DFT results

Crystal & System & Theory & Remark & Log10 of the forward rate constant in s⁻¹ (200 °C) & Log10 of the forward rate constant in s⁻¹ (300 °C) & Log10 of the forward rate constant in s⁻¹ (400 °C) & Log10 of the backward rate constant in s⁻¹ (300 °C, per site at unit coverages) & Log10 of the reaction probability per collision from the gas (300 °C) \\
\hline
EtCpH* → EtCp* + H* on the Ru(101̄1) surface & EtCpH: 1-ethylcyclopentadiene & harmonic transition-state theory on r2SCAN+rVV10//rev-vdW-DF2 & the same calculation in rev-vdW-DF2 missed its lab check on barriers & 10.0 & 10.6 & 11.0 & 3.5 & 0.0 \\